| compound | case | theory | remark | result |
|---|---|---|---|---|
| m-HfO₂ | tantalum interstitial (Taᵢ), ground-state configuration along the migration path | DFT-PBEsol | a rival form or path lies close; the supercell may bias an open shell's anisotropy; not checked against measurements | lowest eigenvalue of the elastic dipole tensor in charge state +2, with the Fermi level at the VBM (positive for lattice expansion) 9.5 eV; intermediate principal value of the force dipole tensor (elastic dipole, positive for dilation of the crystal) in the +2 charge state, E_F at the valence band top 19.8 eV; maximum principal elastic dipole, charge +2, E_F − E_VBM = 0 (positive for expansion) 23.5 eV |
| low-density a-InGaZnO₄ model with ρ = 5.53 g·cm⁻³ | In atom (bonded to 4 O; 3.29 Å from the defect) at an O vacancy (charge +2; the missing O was bonded to 3 In and 1 Zn; nearest metals In at 2.2 Å, In at 2.4 Å, In at 2.8 Å, In at 3.3 Å and Zn at 3.5 Å) | HSE06 on r²SCAN geometries | such values missed their lab check, which had only other elements; a learned potential made the glass; includes a lasting rearrangement of the glass | ¹¹⁵In NMR quadrupolar coupling parameter C_Q 304 MHz |